With RPBE//r2SCAN+rVV10, we obtain for the reaction H2O(g) → O(surface) + H2(g) on O/Cl-Ge(111) (one Cl atop every surface Ge, 14.4 O per nm²) (lateral cell area of 1.25 nm²) (remark: r2SCAN+rVV10 missed its lab check on metals; a rebuilt layer, which a real surface needn't reach) a mean reaction energy (from zero up to this coverage) of 0.43 eV.